Simulation summary

- monoclinic V2S3(10-1) in No. 11, terminated by S over S and V, from the bulk band edges: DFT-HSE06 E_vac − E_VBM 5.94 eV
- monoclinic LaCuS2 in No. 14, H_i, growth conditions giving the lowest defect formation energy: r2SCAN with HSE06 band edges (remark: further charges may be stable) formation energy (charge +1, Fermi level at VBM) 0.65 eV, formation energy (charge 0, Fermi level at VBM) 1.80 eV, formation energy (charge -1, Fermi level at VBM) 2.78 eV
- cubic Ba2InSbO6(100) in No. 225, terminated by O over 2 Ba and, on the other side, terminated by InSbO4 over O: DFT-r2SCAN mean specific surface energy 1.19 J/m², offset of occupied surface levels above the VB edge 0.41 eV, surface LUMO depth below the bulk conduction band minimum 0.66 eV, half the trace of the mean surface stress tensor (tensile positive) 1.9 N/m
- rhombohedral K3MnCrO8 in No. 160, Mn_i, in equilibrium with the competing phases the host would decompose into: r2SCAN with HSE06 band edges (remark: further charges may be stable) energy of defect formation with the Fermi level at the gap centre 2.98 eV
- orthorhombic GaAl3N4 in No. 31, Al_Ga, growth conditions giving the lowest defect formation energy: r2SCAN with HSE06 band edges energy of defect formation with the Fermi level at the gap centre -0.05 eV
- orthorhombic LiCa7Ge3H3 in No. 62, Li_i: r2SCAN with HSE06 band edges (0/+1) donor level above the valence band 1.23 eV, (0/+1) donor level below the conduction band 0.01 eV
- K2GeSe3 in P-1, Se vacancy, site 2i at 0.37 0.81 0.92: r2SCAN+rVV10 with HSE06 band edges (remark: further charges may be stable) PL FWHM (300 K, electron capture, initial charge +1) 0.48 eV
- monoclinic Li2O2 in No. 12, H_i: r2SCAN with HSE06 band edges (remark: further charges may be stable) unpaired electron count at charge 0 1, unpaired electron count at charge -1 0.00
- monoclinic Ba3In2P4(110) in No. 15, terminated by Ba over P: r2SCAN+rVV10 direction-averaged surface stress (tensile positive) 0.5 N/m
- 2H-MoS2, C_S–O_S: DFT-HSE06 (remark: C_S–O_S(-1) has its parts in two layers) spin magnetic moment in the -1 charge state 1 μB
- orthorhombic LiNb6Cl19 in No. 51, O_Cl, 4j site at (0.05, 0.5, 0.34), most favorable growth conditions for the defect: r2SCAN+rVV10 with HSE06 band edges formation energy (charge +1, Fermi level at VBM) 0.97 eV, formation energy (charge 0, Fermi level at VBM) 1.23 eV, formation energy (charge -1, Fermi level at VBM) 2.35 eV
- triclinic Na4GeO4 in No. 2, Al_Ge: r2SCAN with HSE06 band edges (remark: further charges may be stable) unpaired electron count at charge 0 1, unpaired electron count at charge -1 0.00
- hexagonal KNbS2 in No. 194, Br_S, growth conditions giving the lowest defect formation energy: r2SCAN with HSE06 band edges energy of defect formation with the Fermi level at the gap centre 3.07 eV
- AgInxGa1−xSe2 (x = 0.125) in No. 122, substitutionally disordered alloy: DFT-HSE06 calculated band gap in the presence of spin-orbit coupling 1.33 eV, calculated band gap bowing parameter 0.13 eV
- SrLa2O4 in Fd-3m, (110) surface, ending in half a plane of La over O, from the bulk band edges: DFT-r2SCAN electron affinity χ -0.08 eV
- tetragonal SrGaAlTe4(100) in No. 125, terminated by 2 Te over SrGaAl: r2SCAN+rVV10 direction-averaged surface stress (tensile positive) 0.7 N/m
- tetragonal La3CuN3(100) in No. 123, terminated by half a plane of La2N over LaCuN2: DFT-r2SCAN direction-averaged surface stress (tensile positive) 0.7 N/m
- AgAlxGa1−xSe2 (x = 0.375) in No. 122, substitutionally disordered alloy: DFT-r2SCAN formation energy from the elements -0.62 eV per atom
- beta-Mg2SiO4, Mg_Si: r2SCAN with HSE06 band edges (remark: further charges may be stable) PL FWHM (300 K, electron capture, initial charge -1) 0.78 eV
- Al2AsP in P-4m2, As vacancy: r2SCAN with HSE06 band edges (remark: further charges may be stable) unpaired electron count at charge +3 0.00, unpaired electron count at charge +1 0.00, unpaired electron count at charge 0 1, unpaired electron count at charge -1 0.00
- monoclinic Rb3Tl2I5 in No. 12, O_I, Wyckoff position 2c at (0, 0, 0.5), growth conditions giving the defect its lowest formation energy: r2SCAN+rVV10 with HSE06 band edges formation energy (charge +1, Fermi level at VBM) 1.28 eV, formation energy (charge 0, Fermi level at VBM) 1.97 eV, formation energy (charge -1, Fermi level at VBM) 2.99 eV
- monoclinic InNbO4 in No. 13, W_Nb: DFT-HSE06 (0/+1) donor level above the valence band 3.90 eV, (0/+1) donor level below the conduction band 0.97 eV, (−1/0) acceptor level above the valence band 4.47 eV, (−1/0) acceptor level below the conduction band 0.40 eV, (−2/−1) double acceptor level above the valence band 4.74 eV, (−2/−1) double acceptor level below the conduction band 0.13 eV
- Al0.75Pd0.25F3 in R-3c, random alloy: DFT-r2SCAN average magnitude of the local Pd spin moment (atomic spheres) 0.64 μB
- tetragonal LaNbO4 in No. 88, W_Nb: DFT-HSE06 (0/+1) donor level above the valence band 4.29 eV, (0/+1) donor level below the conduction band 1.49 eV
- alpha-NaFeO2-type SrHfN2(10-14), terminated by N over SrHf: DFT-r2SCAN surface relaxation Δz of the outer N atoms (relative to the slab center, outward positive) -0.15 Å
- wurtzite GaN in P63mc, Fe on Ga's site next to S on N's site: DFT-r2SCAN binding energy for Fe_Ga[0] + S_N[+1] -> (Fe_Ga–S_N)[+1] (energy cost of separating the pair) 0.14 eV, binding energy for Fe_Ga[−1] + S_N[+1] -> (Fe_Ga–S_N)[0] (energy cost of separating the pair) 1.07 eV
- Ta2V0.917Mg0.083O6 in No. 136, substitutionally disordered alloy: r2SCAN+U average magnitude of the local V spin moment (atomic spheres) 2.14 μB
- Ba3P2S8 in P-3m1, (10-11) surface, ending in 2 S over Ba, from the bulk band edges: r2SCAN+rVV10 E_vac − E_VBM 5.51 eV
- chalcopyrite CdGeAs2 in No. 122, Li_Cd: r2SCAN+rVV10 with HSE06 band edges (−1/0) acceptor level above the valence band 0.01 eV, (−1/0) acceptor level below the conduction band 0.51 eV
- Au2O(SeO3)2 in Pba2, F on O's site, site 2a at 0 0 0.69: r2SCAN+rVV10 with HSE06 band edges (remark: further charges may be stable) zero-phonon line (ZPL) for hole capture at q = 0 1.64 eV, lattice relaxation energy for hole capture by the 0 charge state 0.66 eV, average vibrational quantum for hole capture by a center of charge 0 49 meV, lower-bound Huang-Rhys factor for capture of a hole by the defect with charge 0 13.5, ΔE_b (classical, nonradiative hole capture, q = 0) 0.36 eV, peak photon energy emitted if hole capture by the 0 charge state is radiative 0.98 eV
- monoclinic La2SiO5 in No. 15, H_i: DFT-HSE06 (−1/+1) transition level above the valence band 3.57 eV, (−1/+1) transition level below the conduction band 2.00 eV
- cubic Ba2PtZrO6 in No. 225, V_O: DFT-HSE06 (remark: further charges may be stable) (+1/+2) double donor level above the valence band 0.30 eV, (+1/+2) double donor level below the conduction band 3.01 eV, (0/+1) donor level above the valence band 1.08 eV, (0/+1) donor level below the conduction band 2.23 eV